TiNiZn3 [Pm-3m] by r2SCAN -> mean Bader basin volume V_Bader of Ti 10.8 Å3, mean Bader basin volume V_Bader of Ni 13.8 Å3, mean Bader basin volume V_Bader of Zn 14.6 Å3
CoPd7 [I4/mmm, No. 139] by r2SCAN -> CIELAB lightness L* 87, a* 1, b* value 3, CIE 1976 a,b chroma 3
FrNbTe3 [P6_3mc, No. 186] by r2SCAN+rVV10 -> mass density 6.34 g/cm3
CrNi7 [P4/mmm, No. 123] by r2SCAN -> E_form 0.04 eV/atom